First-principles data

Formula & Symmetry & System & Method & Result \\
\hline
tetragonal BaO2 & I4/mmm & - & HSE & calculated E_gap 3.9 eV \\
tetragonal zircon BiVO4 & I41/amd & +2.4% biaxial strain in the (001) plane & GGA-PBE & out-of-plane strain normal to (001) -1.366 % \\
KCsClI & P4/mmm & - & PET-OMAD-S (machine-learned potential) & atomic volume 45 Å^3/atom \\
RuSi2 & Fm-3m, No. 225 & - & PBEsol+SOC & electronic DOS in a window of about ±0.2 eV centered on the Fermi energy 0.726 states/eV per atom; ⟨vF⟩ 5.682 10⁵ m/s \\